First-principles data

formula  method  remark  result
BL NbSe2  r2SCAN+rVV10  -  interlayer normal stiffness 72.0 GPa/nm; shear stiffness Ks 22.8 GPa/nm; interlayer distance between facing atomic planes 3.03 Å
bilayer ScPS4  r2SCAN+rVV10  -  interlayer normal stiffness 42.0 GPa/nm; shear stiffness Ks 13.4 GPa/nm; interlayer distance between facing atomic planes 1.79 Å
BL InSb2S4Cl  r2SCAN+rVV10  this method failed a lab check: normal stiffness  interlayer normal stiffness 87.8 GPa/nm
BL GaS  r2SCAN+rVV10  -  interlayer normal stiffness 47.2 GPa/nm; shear stiffness Ks 12.9 GPa/nm; interlayer distance between facing atomic planes 3.22 Å
BL CdCl(OH)  r2SCAN+rVV10  this method failed a lab check: normal stiffness  interlayer normal stiffness 47.8 GPa/nm
bilayer graphene  r2SCAN+rVV10  -  interlayer normal stiffness 107 GPa/nm; shear stiffness Ks 12.6 GPa/nm; interlayer distance between facing atomic planes 3.38 Å
BL HfGeTe  r2SCAN+rVV10  -  interlayer normal stiffness 35.7 GPa/nm; shear stiffness Ks 35.2 GPa/nm; interlayer distance between facing atomic planes 3.03 Å
bilayer LuAgP2Se6  r2SCAN+rVV10  -  interlayer normal stiffness 42.3 GPa/nm; shear stiffness Ks 16.9 GPa/nm; interlayer distance between facing atomic planes 3.19 Å